First-principles data

We ran HSE03+SOC on Ba4CuZn (P4/mmm) (on the lattice of Ba4AgZn) and found that its density of states N(E) averaged over approximately E_F ± 0.2 eV is 1.144 states/eV per atom.

When LaZnIn2 (P4/mmm) is calculated with HSE06 hybrid DFT, the density of states N(E) averaged over approximately E_F ± 0.2 eV is 0.304 states/eV per atom and the average v_F is 8.414 10⁵ m/s.

We ran HSE06 hybrid DFT on VS (Pnma) and found that its density of states N(E) averaged over approximately E_F ± 0.2 eV is 0.400 states/eV per atom.

We ran HSE12s on Cu2HfP2 (P-3m1) and found that its density of states N(E) averaged over approximately E_F ± 0.2 eV is 0.079 states/eV per atom.

When Hf2VTiN4 (Pmm2) (cell parameters taken from Hf2ZrTiN4) is calculated with mBEEF (remark: doubtful), the density of states N(E) averaged over approximately E_F ± 0.2 eV is 0.285 states/eV per atom, the degree of spin polarisation around E_F is -32.18 % and the max. atomic spin moment m_s is 2.213 μ_B.

When NbRu3 (Pmm2) is calculated with r²SCAN+SOC, the density of states N(E) averaged over approximately E_F ± 0.2 eV is 0.987 states/eV per atom, the average v_F is 3.847 10⁵ m/s and the energy relative to the P63/mmc phase is 61.44 meV per atom.

When TaIr (P4/mmm) is calculated with MS2, the density of states N(E) averaged over approximately E_F ± 0.2 eV is 0.712 states/eV per atom and the average v_F is 6.547 10⁵ m/s.

When InSnSb (P3m1) (-1.5% axial strain in the [0001] direction) is calculated with LAK, the density of states N(E) averaged over approximately E_F ± 0.2 eV is 0.358 states/eV per atom.

We ran TM on Mg3Sc2 (R-3m) and found that its density of states N(E) averaged over approximately E_F ± 0.2 eV is 1.106 states/eV per atom.

When PtNiGe2Si2 (R-3m) (-1.2% axial strain in the [0001] direction) is calculated with r²SCAN+SOC, the density of states N(E) averaged over approximately E_F ± 0.2 eV is 0.313 states/eV per atom.

We ran WC on BaSrAuAg (F-43m) and found that its density of states N(E) averaged over approximately E_F ± 0.2 eV is 0.671 states/eV per atom and its average v_F is 5.495 10⁵ m/s.

We ran HISS on Sr2ZnCd3Ga2Si2 (C2) and found that its density of states N(E) averaged over approximately E_F ± 0.2 eV is 0.193 states/eV per atom.

We ran DFT-LDA on AgRhPdZn (F-43m) and found that its density of states N(E) averaged over approximately E_F ± 0.2 eV is 0.943 states/eV per atom, its average v_F is 2.496 10⁵ m/s, its Voigt–Reuss–Hill shear modulus is 33.24 GPa, its Hill-averaged Young's modulus is 94.32 GPa, its stiffness matrix element C11 is 198.5 GPa and its stiffness matrix element C12 is 190.5 GPa.

We ran r2SCAN meta-GGA on Ti2Rh (Fd-3m) and found that its density of states N(E) averaged over approximately E_F ± 0.2 eV is 1.702 states/eV per atom.

We ran revTPSS on Sc2IrCu (Fm-3m) and found that its density of states N(E) averaged over approximately E_F ± 0.2 eV is 0.597 states/eV per atom and its average v_F is 4.881 10⁵ m/s.

We ran HSE06 hybrid DFT on Ti5Ni3 (P4/mmm) and found that its density of states N(E) averaged over approximately E_F ± 0.2 eV is 0.572 states/eV per atom.